With r²SCAN, we obtain for LiGaS2 (I-42d, no. 122) a hole mass (harmonic mean over directions) of 0.624 m_e.
Calculations on ordered Sc0.25In0.375Ga0.375N (P3m1, no. 156) with LDA yield a hole mass (harmonic mean over directions) of 0.423 m_e.